DFT results

When Pt4AuCu [P4/mmm] is calculated with HSE, the near-Fermi-level density of states (DOS, window half-width ≈ 0.2 eV) is 0.791 states/eV per atom.
We ran TPSS on Ca<sub>2</sub>MgPAs [Cmc2<sub>1</sub>] (remark: doubtful: it includes the strain energy of another functional's geometry) and found that its ΔH<sub>f</sub> is -1.16 eV per atom.
We ran HSE on Ta2NbRu [Fm-3m] and found that its calculated energy band gap is 0.00 eV.
We ran HSE12s on InBP<sub>2</sub> [R3m] (ε_[1-100] = +2.4%, uniaxial) and found that its calculated lowest direct band-gap energy E<sub>dir</sub> is 0.682 eV.
When VFe<sub>2</sub>ScN [P4/mmm] is calculated with r²SCAN, the mass density is 5.965 g/cm3, the mean nearest-neighbour distance is 2.137 Å, the unit-cell parameter a is 3.940 Å, the unit-cell parameter c is 3.974 Å and the ⟨d⟩ from the V site to its 2 NNs is 1.987 Å.
We ran HSE on SrNiP [P-6m2] and found that its calculated energy band gap is 0.00 eV.
When Cd<sub>2</sub>Hg<sub>2</sub>ZnS<sub>5</sub> [I-4m2] is calculated with Stillinger-Weber (force field), the mean atomic volume is 23.8 A^3/atom.
We ran GGA-PBEsol on Pb<sub>2</sub>MgSn<sub>3</sub>Se<sub>6</sub> [C2/m] (remark: without LO-TO splitting) and found that its highest-frequency Γ mode without LO–TO splitting is 220 cm-1.